DFT results

Task: estimate the HSE06-D3//r2SCAN+rVV10 result for PH3 adsorbed on β-Si3N4(0001) with 6.0 Si-H and 6.0 NH per nm² (coverage 0.67 per nm², intact) (remark: not checked against measurements).
Answer: energy of adsorption, negative when adsorption is favorable -0.36 eV

Q: What does HSE give for an O vacancy near the interface of GeO2 on Ge(001) (0.6 Å into the amorphous GeO2 from interface 1, total charge 0, reaction: among the atoms of Ge-Ge + NH3, a step that breaks N-H and forms Ge-H) (remark: one path at one site in one model; a more direct path may be much lower; an end point may not be fully relaxed; not checked against measurements)?
A: The transition-state energy relative to the isolated neutral site and gas-phase NH3 is 0.06 eV.

Task: estimate the DD-PBE0 on HSE06 geometries result for Pt substituting for Si (Pt(Si)) in 4H-SiC in P63mc (4H polytype, charge 0, spin 1, on the hexagonal site of Si, about Cs symmetry, nucleus: C with 4 Si at 1.88 to 1.89 Å, 4.75 Å from the atom with the most spin, mean of 2 alike) (remark: the ground state is unsure).
Answer: A_iso(¹³C) 6.55 MHz, ¹³C anisotropic hyperfine parameter b (A∥ = a + 2b) 1.10 MHz and Voronoi atomic spin population ρ 0.020 electrons

Q: What does r2SCAN on HSE06 geometries give for Mo substituting for Ti (Mo(Ti)) in rutile TiO2 (charge 0, spin 1, about C2h symmetry, nucleus: Mo with 6 O at 1.97 to 2.05 Å, part of the defect and with the most spin)?
A: The Voronoi atomic spin population ρ is 1.390 electrons.